When a (11-20)-oriented surface of trigonal Al2InPSb2 [P3m1, no. 156] (d_slab = 4.3 Å) is calculated with r²SCAN+SOC, the theoretical energy band gap is 1.86 eV.